InP (space group F-43m), interstitial Cu at the intrinsic stacking fault on (111), charge +1; HSE06 on r2SCAN geometries (VASP) (remark: not checked against measurements; uncertain by about 0.005 eV from the potential step across the fault); segregation energy (on the lowest site in the fault, negative if bound, from the side of the polar fault on which the guest's energy is lower): 0.023 eV
Ti (titanium) (space group P6₃/mmc, #194), substitutional Mo solute on the Ti site at the (0001) deformation fault (I2); RPBE on r2SCAN geometries (remark: not checked against measurements; a lower structure may be missing); segregation energy (on the site nearest the fault plane, negative if bound): -0.200 eV
TiSi2 (space group Fddd), Mo on Ti's site at the stacking fault on (001), with a shift of 1/4[110], axes b < a < c; PBEsol on r2SCAN geometries (remark: not checked against measurements); segregation energy (on the site nearest the fault plane, negative if bound): -0.079 eV
Al (aluminum) (space group Fm3̄m, #225), Bi substituting for Al at an intrinsic stacking fault (ISF) on (111); PBEsol on rescaled r2SCAN geometries (VASP) (remark: not checked against measurements); segregation energy (on the site nearest the fault plane, negative if bound): -0.156 eV
Ru (space group P63/mmc), Zn on Ru's site at the I1 stacking fault on (0001); PBEsol on r2SCAN geometries (remark: not checked against measurements; the reference site may not be converged); segregation energy (on the site nearest the fault plane, negative if bound): -0.296 eV
ZnO (zinc oxide) (space group P6₃mc, #186), single O vacancy at the (112̄0) PSF, R = 1/2[11̄01], q = 0; HSE06 on r2SCAN geometries (remark: not checked against measurements); segregation energy (on the site nearest the fault plane, negative if bound): -0.067 eV; segregation energy (on the lowest site near the fault, negative if bound): -0.090 eV
ZnSe (space group F-43m), In on Zn's site at the intrinsic stacking fault on (111), charge +1; PBEsol on r2SCAN geometries (remark: not checked against measurements); segregation energy (on the site nearest the fault plane, negative if bound, from the side of the polar fault on which the guest's energy is lower): -0.014 eV
CoSi(100) slab with one Ta atom substituted at the Co site 0.1 Å below its Co/Si-terminated surface; rev-vdW-DF2 (remark: this method missed its lab check on pure metals); segregation energy (from the like site 4.3 Å deep, negative if this site is favored): -0.98 eV
Al₃Sc (scandium trialuminide) (space group Pm3̄m, #221), Ru substituting for Al at the (111) antiphase boundary, rigid-body shift (1/2)[11̄0]; r2SCAN (VASP) (remark: not checked against measurements); segregation energy (on the site nearest the fault plane, negative if bound): 0.073 eV; segregation energy (on the lowest site near the fault, negative if bound): -0.326 eV; change in the fault energy per 1% of sites (of the Al sites, estimated for a dilute random solution): 2.5 mJ/m²
AlAs (aluminum arsenide) (space group F4̄3m, #216), Si substituting for Al at an intrinsic stacking fault (ISF) on (111), net charge +1 e; r²SCAN (remark: not checked against measurements); segregation energy (on the site nearest the fault plane, negative if bound, from the side of the polar fault on which the guest's energy is lower): 0.038 eV; segregation energy (on the lowest site near the fault, negative if bound, from the side of the polar fault on which the guest's energy is lower): 0.007 eV
GaAs (gallium arsenide) (space group F4̄3m, #216), substitutional Be solute on the Ga site at a coherent (111) twin boundary, rotation twin, q = -1; HSE06 on r2SCAN geometries (VASP) (remark: not checked against measurements; uncertain by about 0.005 eV from the potential step across the fault); segregation energy (on the site nearest the fault plane, negative if bound, from the side of the polar fault on which the guest's energy is lower): 0.028 eV; segregation energy (on the lowest site near the fault, negative if bound, from the side of the polar fault on which the guest's energy is lower): -0.001 eV
IrAl (space group Pm-3m), Fe on Ir's site at the antiphase boundary on (110), with a shift of 1/2[1-11], after sliding sideways from the ideal structure; PBEsol on r2SCAN geometries (remark: not checked against measurements; the reference site may not be converged; the guest's magnetic state differs between sites); segregation energy (on the site nearest the fault plane, negative if bound): 0.709 eV; segregation energy (on the lowest site near the fault, negative if bound): 0.247 eV
Si (silicon) (space group Fd3̄m, #227), C substituting for Si at an intrinsic stacking fault (ISF) on (111), net charge 0 e; HSE06 on r2SCAN geometries (VASP) (remark: not checked against measurements); segregation energy (on the site nearest the fault plane, negative if bound): 0.043 eV; segregation energy (on the lowest site near the fault, negative if bound): 0.000 eV
Ni-terminated δ-Ni₂Si(100) with S substituted for one Ni atom 0.7 Å below the surface, S relaxes to an off-site position, axes chosen so that b < a < c; RPBE on rescaled rev-vdW-DF2 geometries (remark: the same calculation in rev-vdW-DF2 missed its lab check on pure metals; run without spin, though it may be magnetic; metastable, as the impurity lies lower away from the site); segregation energy (from the like site 3.8 Å deep, negative if this site is favored): -1.96 eV
Rh (rhodium) (space group Fm3̄m, #225), substitutional As solute on the Rh site at a coherent (111) twin boundary; r²SCAN (remark: not checked against measurements); segregation energy (on the site nearest the fault plane, negative if bound): -0.063 eV
GaSb (gallium antimonide) (space group F4̄3m, #216), Be substituting for Ga at an intrinsic stacking fault (ISF) on (111), net charge -1 e; HSE06 on r2SCAN geometries (remark: not checked against measurements); segregation energy (on the site nearest the fault plane, negative if bound, from the side of the polar fault on which the guest's energy is lower): 0.046 eV; segregation energy (on the lowest site near the fault, negative if bound, from the side of the polar fault on which the guest's energy is lower): 0.014 eV